Calculated properties

1. GaF₃ in the amorphous phase, reaction Ga(C2H5)3* → Ga vacancy + Ga(C2H5)3(g) at a top Ga atom (originally bonded to 5 F), surface unit cell of 1.39 nm²: rev-vdW-DF2//r2SCAN+rVV10 (remark: not checked against measurements; a state may be metastable; one site of one small amorphous model) desorption energy of the volatile etch product 2.13 eV
2. ZnO, point defect Cᵢ, orientation-averaged, 1E20 defects/cm3, defect charge +1 e, 1 unpaired e⁻, free-carrier scattering not included: HSE06 (partly with r2SCAN force constants) + T-matrix and Boltzmann transport (remark: the same calculation in r2SCAN missed its lab check on dopants that give free carriers; the defect's scattering is probably a little low; leaves out scattering by the defect's spin or reorientation; from a small supercell, whose images affect the defect strongly; rough, as an atom is too loosely held to be harmonic) κph at 300 K for a 20 nm phonon-boundary scattering length 8.73 W m-1 K-1, κph at 300 K for a 100 nm phonon-boundary scattering length 15.3 W m-1 K-1, κph at 300 K for a 1000 nm phonon-boundary scattering length 24.3 W m-1 K-1